decomposition of surface-bound CH₃C(CH)OH to surface-bound CH₃C(CH)O and hydrogen adatom on Cu(111) | r²SCAN+rVV10//rev-vdW-DF2 (remark: not checked against measurements) | reaction energy (each species adsorbed separately) -0.33 eV
amorphous indium zinc oxide with an atomic In:Zn ratio of 1:3, O atom (bonded to 1 In and 3 Zn; 3.40 Å from the defect) at an O vacancy (charge +2; the missing O was bonded to 2 In and 2 Zn; nearest metals In at 2.2 Å, Zn at 2.5 Å, Zn at 2.5 Å, In at 2.7 Å and In at 3.2 Å) | HSE06 on r²SCAN geometries (remark: such values missed their lab check; a learned potential made the glass) | quadrupole coupling C_Q of ¹⁷O 4.21 MHz
I4/mmm Pt2Si(112) under a thin melt-quenched TiN layer, layer with 44 atoms nm⁻², mean of 2 structures, cell cross-section 137 Å² | r²SCAN (remark: a learned potential made the layer) | mean Pt-N bond length between added atoms and the substrate 2.15 Å | mean Pt-Ti bond length between added atoms and the substrate 2.80 Å | mean Si-N bond length between added atoms and the substrate 1.85 Å | mean Si-Ti bond length between added atoms and the substrate 2.84 Å
reaction HCl* → Cl* + H* on Si-terminated tetragonal MoSi2(112) precovered with 8.1 Cl per nm², slab area 1.24 × 10⁻¹⁴ cm² per cell | optB88-vdW//rev-vdW-DF2 (remark: not checked against measurements; the surface itself rearranges; the layer rearranges into a lower form than its reference; the layer has a lower arrangement that the search missed; may include a further rebuilding of the surface) | reaction energy (each species adsorbed separately) -0.18 eV
layered hexagonal (held flat) ZnO with Li on 4.17% of the cation sites and Ga on 4.17% of the cation sites, stress-free, one quasi-random Zn44Li2Ga2O48 cell | r²SCAN+rVV10 (remark: not checked against measurements) | lattice constant a 3.406 Å | lattice constant c 4.431 Å
H₂PO₄⁻ attack on a Sn(OH)₃-OSn(OH)₃ cluster representing SnO₂ with Sn–O bond rupture in aqueous medium, 3 additional explicit water molecules, 1 M etchant, pathway in which the metal first binds the incoming group | ωB97M-V/SMD//B3LYP-D4 (remark: this method missed its lab check; includes the metal's uptake of water; the metal may hold too few waters; forms with a further bridge, which can be much lower, were left out) | electronic energy of the reactant complex relative to the separated reactants -131.7 kJ/mol | electronic energy of the first transition state relative to the separated reactants (Sn-O forms) -134.6 kJ/mol | electronic energy of the intermediate relative to the separated reactants (with the bond whole and a new group other than water on the metal) -183.1 kJ/mol | electronic energy of the second transition state relative to the separated reactants (Sn-O breaks) -150.3 kJ/mol | electronic energy of the product complex relative to the separated reactants -153.6 kJ/mol
amorphous gallium zinc oxide with an atomic Ga:Zn ratio of 1:1, O atom (neighbours Ga at 1.83 Å (which has 4 O), Ga at 1.94 Å (5 O), Ga at 2.00 Å (5 O)), pristine structure from quench run 1 | r²SCAN ΔSCF (remark: not checked against measurements; a learned potential made the glass) | core-level O 1s binding-energy shift (relative to its element's mean in the defect-free film) -0.03 eV
a shorted capacitor of wurtzite AlN (0001) between Pt(111) electrodes, 10 cation planes thick, fcc Pt strained to fit the film, abrupt single-domain model | RPBE on r²SCAN+rVV10 geometries (remark: not checked against measurements; an electrode reconstructed) | out-of-plane electric field in the film (negative if it opposes the polarization) 0.1 MV/cm
elementary step cyclo[C(CH)CCCCHCH]* → cyclo[C(C)CCCCHCH]* + H* on the Ru(101̄5) surface | rev-vdW-DF2 (remark: this method missed its lab check) | activation barrier from the adsorbed reactant 0.75 eV
interstitial H near the interface of nitrided SiO2 on the polar faces of 4H-SiC, 1.0 Å into the amorphous SiO2 from interface 2, the C face, (000-1), of 4H-SiC against nitrided SiO2, bonded to 1 O at charge +1, bonded to 1 O at charge -1 | HISS (remark: one site in one model; shallow levels aren't counted; the H stays a proton, with its electrons on the stack's own atoms) | stable charge with the Fermi level at the VBM of 4H-SiC 1 e | stable charge with the Fermi level at the CBM of 4H-SiC -1 e
GaN [P63mc], As on N's site at the threading screw (c-type) dislocation, Burgers vector [0001], line along [0001], lowest core structure found, one defect per 10.4 Å of line | r²SCAN | distance from As to its nearest atom (at the core, charge +2) 1.86 Å | Löwdin charge of As (at the core, charge +2) 0.48 e | distance of its best site from the core's centre (charge +2) 0.3 Å | excess Voronoi volume of its best site in the clean core (charge +2) -3.9 %
zinc-blende gallium antimonide, oxygen-for-antimony substitution | DD-RSH-CAM (remark: an unsure finite-size correction; spin-orbit coupling matters here, and is left out; a charge may not be stable; this method missed its lab check) | transition level above valence band (-1/-3) 0.96 eV | transition level below conduction band (-1/-3) 0.05 eV